PtNi6Zn2 (100) surface [C2/m], 15.1 Å thick film
functional: vdW-DF
work function: 3.86 eV

Ta3TiC4, film with its surfaces parallel to the (11-20) planes, thickness ≈ 8 Å, indexed as {110} in the underlying cubic cell, Nb substituted for the outermost Ta
functional: HSE06
work function: 3.79 eV

YPtAg2 (100) surface [I4/mmm], 8.0 Å thick film
functional: r2SCAN
work function: 3.85 eV

PdZrWSe6, neutral Se vacancy (V_Se) (site 2 of 6) in a sheet, calculated in a cell of 27 atoms
functional: LDA
remark: doubtful
work function: 5.34 eV

TiNi4P2 (001) surface [P42/mnm], 8.8 Å thick film
functional: r2SCAN+rVV10
work function: 4.78 eV

Sr2AgGa [Amm2], (010) surface, 6.8 Å film
functional: HISS
work function: 3.02 eV

CrAl3, (0001) film, about 9 Å thick, with Ga for the outermost Al
functional: PBEsol
work function: 4.43 eV

Ca2AlSi (010) surface [Amm2], 6.6 Å thick film
functional: r2SCAN
work function: 3.41 eV

MnFeS3 (010) surface [P21/m], 9.7 Å thick film
functional: HSE06
remark: doubtful
work function: 5.61 eV

LaIrRhSnP [P4/nmm], (100) surface, 8.2 Å film
functional: r2SCAN
work function: 3.93 eV

AgCu7 [P4/mmm], (110) surface, 3.7 Å film
functional: r2SCAN+D3(BJ)
work function: 4.64 eV

LaZn2In, film with its surfaces parallel to the (001) planes, ~8 Å thick, indexed on the ordered crystal's axes, outermost In replaced by Cd
functional: LDA
work function: 3.80 eV

Ru4CuAl5 (101) surface [P4/mmm], 11.8 Å thick film
functional: r2SCAN
work function: 3.82 eV

SmAu2Si2 (100) surface [I4/mmm], 6.4 Å thick film
functional: PBEsol
work function: 4.22 eV

Pt4NiAu (110) surface [P4/mmm], 7.8 Å thick film
functional: WC
work function: 5.34 eV

K2NaZnF6 (110) surface [Fm-3m], 5.9 Å thick film
functional: HSE06
work function: 8.34 eV